the reaction Mo(CH3NCH2)(N(CH3)2)3* → Mo(N(CH3)2)3* + CH3NCH2* on Mo(111) by harmonic transition-state theory on optB88-vdW//rev-vdW-DF2 (remark: the same calculation in rev-vdW-DF2 missed its lab check on barriers) -> log10 k_f(200 °C) in s⁻¹ 12.7, log10 k_f(300 °C) in s⁻¹ 12.8, log10 k_f(400 °C) in s⁻¹ 12.8, log10(k_rev/s⁻¹) at 300 °C, per site at unit coverages -9.2
TiO2 (anatase) with mixed substitutional and interstitial Sc doping (3 in place of Ti and 1 interstitial per 16 f.u.), lowest-energy config. found, stress σ = 0, s.g. P1, ideal anatase axes a ≤ b by r²SCAN+rVV10 (remark: not checked against measurements) -> cell length a 3.836 Å, b-axis lattice constant 3.909 Å, lattice constant c 9.550 Å, V/f.u. 35.80 Å3, greatest deviation of any interaxial angle from 90° 0.1 deg
rhombohedral LaAlO3 (R-3c), point defect V_La, lowest-energy configuration for each charge state by r2SCAN (remark: rough, as the host's stress is far from linear; not checked against measurements) -> defect relaxation volume in charge state -3 at E_F = E_VBM -0.2 Å3, trace of the relaxation volume tensor for q = -3, E_F at the CBM 2.6 Å3, linear strain dependence of the formation energy under in-plane biaxial tension on (001), defect charge -3, Fermi level pinned at the valence band edge 54 meV/%, formation energy change per unit tensile strain under [100] uniaxial stress, q = -3, E_F at the valence band maximum 12 meV/%
amorphous oxide with a metal composition of In:Ga:Zn = 4:1:1, O atom (bonded to 2 In and 2 Zn; 3.03 Å from the defect) at an O vacancy (charge 0; the missing O was bonded to 4 In; nearest metals In at 1.7 Å, In at 1.9 Å, In at 2.4 Å, In at 2.7 Å and In at 3.5 Å) by HSE06 on r²SCAN geometries (remark: such values missed their lab check; a learned potential made the glass; the sign means little, as η is near 1) -> C_Q(¹⁷O) 3.94 MHz
hydrogen-terminated silicon (100)-(2×1) with one hydrogen atom at each end of every dimer, band of the umbrella of CH3 bonded to O (mixed with the antisymmetric deformation of CH3 bonded to O; 3 modes per cell) at the reacting site after the step Si-H* + Si(nPr)(OMe)3 → Si-Si(nPr)(OMe)2* + MeOH, 1.2 nm² surface cell by rev-vdW-DF2 (remark: the product may have lower forms) -> intensity-weighted harmonic frequency ΣI_iω_i/ΣI_i 1419 cm-1
inward transport of hydrogen atoms at the (111)-oriented copper surface, 2.0 × 10¹⁴ H atoms/cm², migration from the most favorable site no deeper than 2.15 Å to the most favorable one 2.15–4.3 Å deep by rev-vdW-DF2 -> ZPE-uncorrected overall barrier 0.34 eV, shift in activation energy due to zero-point vibrations 0.04 eV, rate prefactor ν at 300 °C 6.9e+12 s⁻¹
polar orthorhombic (Pca21) ZrO2 with Sr on 3.12% of the cation sites and compensating vacancies on 1.56% of the O sites, (111) film at +3% biaxial strain, one quasi-random Zr31SrO63 cell by r²SCAN+rVV10 (remark: not checked against measurements) -> average clamped static dielectric constant 33.4, out-of-plane static relative permittivity of the film, strain-clamped 35.9, average high-frequency dielectric constant ε_∞ 4.97, static k value along the long a-axis at fixed strain 23.7, ε_b at fixed strain (static) 33.1, static relative permittivity ε_r along the polar c-axis at constant strain 43.4
unimolecular decomposition of LaOF(g) to LaO(g) and F(g) by ωB97M-V//ωB97X-D3(BJ) (remark: not checked against measurements) -> energy required to break the bond at T = 0 K 6.20 eV
TiSi2(001) (Strukturbericht C54, clean surface), N atom (in C8H24N4Ta; bonded to 2 C and Ta; N-C 1.44 to 1.46 Å, N-Ta 2.04 Å) of reacted Ta(NMe2)5 (split into C8H24N4Ta (on Si and Ti) and C2H6N (on Ti)), surface coverage 0.64 nm⁻² by PBEsol ΔSCF on r²SCAN+rVV10 geometries (remark: its lab check passed, but had no case like this; the thin slab distorts; the surface is metastable, as it has a lower form; other products may be lower) -> N 1s BE (vs. E_F, one-point calibration to experiment) 398.52 eV
cleavage of chlorine from surface-bound SiClF3, with SiF3 and Cl both staying adsorbed, on tetragonal MoSi2(112) terminated by silicon by rev-vdW-DF2 -> r(Si···Cl) of the scissile bond in the transition structure 2.20 Å, rigid-slab imaginary frequency at the first-order saddle point, given as a positive number 72 cm-1, net Bader charge of the adsorbate at the transition state -0.42 e, ΔZPE‡ (forward) -0.03 eV
wurtzite AlN co-doped with Mg (4.17% of cation sites) and Sn (4.17% of cation sites), σ = 0, monodomain, single SQS configuration, Al44Mg2Sn2N48 by LDA (remark: the same calculation in r2SCAN+rVV10 missed its lab check) -> piezoelectric coefficient d33 6.4 pm/V, piezoelectric coefficient d31 -2.7 pm/V, piezoelectric coefficient d15 -3.5 pm/V, d33,f with in-plane substrate clamping, along c 4.72 pm/V
HfO2 (Pca21), interstitial O, in its lowest form at each charge by r2SCAN (remark: not checked against measurements) -> relaxation volume in charge state 0 6.7 Å3, rate of change of formation energy with (001) in-plane biaxial tensile strain at charge 0 -44 meV/%, strain coefficient of the formation energy for uniaxial stress along [100], tension positive, charge state q = 0 -19 meV/%
breaking of the Y-O bond by H3PO4(aq) in yttrium silicate modeled as the cluster Y(OH)2(H2O)-OSi(OH)3, 3 additional explicit waters, etchant concentration 1 mol L⁻¹, via initial coordination of the entering ligand to the metal, not the lowest route located by LC-ωPBE-D3(BJ)/SMD//B3LYP-D4 (remark: this method missed its lab check; the metal has fewer neighbors than in many solids, so may react far more easily than its film; the metal may hold too few waters; ωB97M-V's barriers on metals are below measured ones; forms with a further bridge, which can be much lower, were left out) -> effective activation Gibbs energy at 25 °C (maximum rise above the lowest preceding minimum, reactants included) 53.7 kJ/mol
amorphous ternary oxide containing indium and zinc in a mole ratio of 2 to 1, Zn atom (bonded to 4 O; 3.71 Å from the defect) at an O vacancy holding one H (charge +1; as H on metal; the missing O was bonded to 4 In; nearest metals In at 2.1 Å, In at 2.2 Å, In at 2.6 Å, In at 3.0 Å and In at 3.5 Å) by r2SCAN (remark: not checked against measurements; a learned potential made the glass; without the cell's charged background, about 0.2 eV higher per unit of positive charge; with the core hole its sign may differ) -> initial-state Zn 1s core-level shift (CLS) from the mean Zn binding energy in the defect-free film -0.16 eV, initial-state zinc 1s core-electron binding energy minus that of the same atom without the defect 0.04 eV
hexagonal La2O3 (P-3m1), N on O's site next to a vacancy of La, charge +1, spin 1/2, on the O site with 4 La at a mean 2.39 Å, about C1 symmetry, nucleus: N with 2 O at 1.36 to 1.37 Å and 3 La at 2.96 to 3.26 Å, part of the defect and with the most spin by r²SCAN on HSE06 geometries (remark: in a test radical the isotropic part was over 25% off the all-electron value) -> a_iso(¹⁴N) 58.0 MHz, b(¹⁴N) in A∥ = a + 2b 39.6 MHz
CCF2_ads on iridium (111) by rev-vdW-DF2 -> minimum bond length from adsorbed-species carbon to surface iridium 2.00 Å, carbon–carbon bond length in the adsorbate 1.44 Å, C–F bond length in the adsorbate 1.35 Å
bare Ru(0001), tricarbonyl(2,3-dimethylbutadiene)ruthenium adsorbed on a full inhibitor layer of 3-hexyne (bound by hexyne → C6H9* + ½ H2; 3.2 per nm²), 1.57 nm² cell by optB88-vdW//r²SCAN+rVV10 (remark: not checked against measurements) -> non-dissociative adsorption energy (negative if bound) -0.57 eV
amorphous oxide with a metal composition of In:Ga:Zn = 4:2:3, O atom (neighbours Ga at 1.84 Å (which has 4 O), Ga at 1.84 Å (4 O), Zn at 1.99 Å (4 O)), quenched sample no. 3, free of defects by HSE06 ΔSCF on r²SCAN geometries (remark: not checked against measurements; a learned potential made the glass) -> O 1s chemical shift in binding energy, referenced to the average of all O sites in the defect-free film 0.63 eV
missing Si atom close to the Si3N4/Si(001) heterointerface, 3.8 Å from interface 1 on the Si side by HSE06 (remark: one site in one model; shallow levels aren't counted; the defect moves or rebonds away from this site; includes a wider rearrangement of the stack; the carrier is trapped on other atoms nearby) -> stable charge state at the Si VBM 2 e, equilibrium defect charge for the Fermi level at E_C of Si -2 e
F⁺ fragment ion production via e⁻ + InFI → InI + F⁺ + 2e⁻ in the gas phase by r²SCAN-D4//ωB97X-D3(BJ) (remark: not checked against measurements) -> minimum energy thermochemically required for the reaction at 0 K 20.59 eV
gas-phase reaction PH2(SiMe3) → PH + SiHMe3 by CCSD(T)//PBE0-D3(BJ) (remark: not checked against measurements) -> reaction enthalpy ΔH_r at T = 298 K 235.3 kJ/mol
3C-SiC (F-43m) with Ga on 3.7% of the Si sites (1.8×10²¹ cm⁻³), periodic array of neutral dopants, at the undoped r2SCAN lattice, no spin-orbit coupling by r2SCAN (remark: not checked against measurements) -> calculated intrinsic band gap of the host material 1.720 eV
the gas-phase dissociative electron attachment e⁻ + Ta(NEt)H3 → Ta(NEt)H2 + H⁻ by r²SCAN-D4//ωB97X-D3(BJ) (remark: not checked against measurements) -> minimum energy thermochemically required for the reaction at 0 K 2.65 eV
Si–O bond rupture in Si(OH)3-OH on reaction with HF in aqueous medium, no further explicit waters, etchant at 1 mol/L, associative path by r²SCAN-D4/SMD//B3LYP-D4 (remark: this method missed its lab check; in ωB97M-V/SMD it lies below a neighboring minimum, so is no barrier from that side) -> Gibbs energy of the Si–O cleavage transition state (TS2) at 25 °C measured from the reactants at infinite separation 0.1 kJ/mol